Simulation summary

Al1 Bi4 In1 Se8 (space group P2/m) was studied in SG4, where its E_form equals -0.37 eV atom⁻¹. La2AgAs2S (space group C2/m) was studied in BEEF-vdW (remark: doubtful: it includes the strain energy of another functional's geometry), where its E_form equals -1.26 eV atom⁻¹. Within vdW-DF-C09, Ga4 Ge1 Si1 Te2 (space group I-4) is found to have an E_form of -0.14 eV atom⁻¹. PdNi3 (space group R-3m) was studied in r²SCAN, where its E_form equals 0.07 eV atom⁻¹. FePt4 (space group I4/m) was studied in DFT-LDA (remark: doubtful: it includes the strain energy of another functional's geometry), where its E_form equals -0.06 eV atom⁻¹. Within MACE-MPA-0 (machine-learned potential), Au1 Cu1 Hf1 Ti1 (space group P4mm) is found to have an E_form of -0.32 eV atom⁻¹. Bi2 Ga1 In8 (space group Immm) was studied in r2SCAN+SOC, where its E_form equals 0.04 eV atom⁻¹. As2 Ca1 Rh1 Ru1 (space group I-4m2) was studied in PET-OMAD-S (machine-learned potential) (remark: doubtful: it relaxed to a cell whose proportions differ from the given one's by over 8%), where its E_form equals -0.72 eV atom⁻¹.